| Crystal | Space group | Method | Result |
|---|---|---|---|
| Cd11Ba | I41/amd, No. 141 | r2SCAN | mean Bader charge (Ba) 1.23 e; mean Bader charge (Cd) -0.11 e |
| PbRbAsCl6 | P312, No. 149 | r²SCAN+rVV10 | mean Bader charge (Rb) 0.88 e; mean Bader charge (Pb) 1.34 e; mean Bader charge (As) 1.38 e; mean Bader charge (Cl) -0.60 e |
| C22H30O6S2 | P-1, No. 2 | r²SCAN+rVV10 | mean Bader charge (C) 0.07 e; mean Bader charge (H) 0.03 e; mean Bader charge (O) -1.29 e; mean Bader charge (S) 2.66 e |
| Ni5Ge | Cmme, No. 67 | r2SCAN | mean Bader charge (Ni) -0.03 e; mean Bader charge (Ge) 0.17 e |
| SnInLaGe | Pmmm, No. 47 | r2SCAN | mean Bader charge (La) 1.33 e; mean Bader charge (In) -0.13 e; mean Bader charge (Sn) -0.46 e; mean Bader charge (Ge) -0.74 e |
| Al3Hf2C4 | P63/mmc, No. 194 | r2SCAN | mean Bader charge (Hf) 2.00 e; mean Bader charge (Al) 2.38 e; mean Bader charge (C) -2.78 e |
| Zn2Ag3 | C2/c, No. 15 | r2SCAN | mean Bader charge (Ag) -0.18 e; mean Bader charge (Zn) 0.27 e |
| CsRbCu2F8 | I-4 | r2SCAN | mean Bader charge (Cs) 0.94 e; mean Bader charge (Rb) 0.93 e; mean Bader charge (Cu) 1.57 e; mean Bader charge (F) -0.63 e |
| Na2Rh2GeO6 | C2/m | r2SCAN | mean Bader charge (Na) 0.88 e; mean Bader charge (Rh) 1.31 e; mean Bader charge (Ge) 2.39 e; mean Bader charge (O) -1.13 e |
| Ti6BSe2 | P-62m, No. 189 | r2SCAN | mean Bader charge (Ti) 0.94 e; mean Bader charge (B) -2.15 e; mean Bader charge (Se) -1.74 e |
| U2BiN2 | I4/mmm, No. 139 | r2SCAN | mean Bader charge (Bi) -1.05 e; mean Bader charge (U) 2.05 e; mean Bader charge (N) -1.53 e |
| Mn2Ca2N3 | C2/m, No. 12 | r2SCAN | mean Bader charge (Ca) 1.42 e; mean Bader charge (Mn) 1.10 e; mean Bader charge (N) -1.68 e |
| TbVO3 | Pnma | r²SCAN+U | mean Bader charge (Tb) 2.18 e; mean Bader charge (V) 1.92 e; mean Bader charge (O) -1.37 e |
| FeMn2Si | F-43m, No. 216 | r2SCAN | mean Bader charge (Mn) 0.26 e; mean Bader charge (Fe) -0.25 e; mean Bader charge (Si) -0.28 e |
| ScCu2Te3 | P21/m, No. 11 | r²SCAN+rVV10 | mean Bader charge (Cu) 0.04 e; mean Bader charge (Sc) 1.61 e; mean Bader charge (Te) -0.56 e |
| Tl2Sr(SeO4)2 | R-3m | r2SCAN | mean Bader charge (Tl) 0.85 e; mean Bader charge (Sr) 1.72 e; mean Bader charge (Se) 2.94 e; mean Bader charge (O) -1.16 e |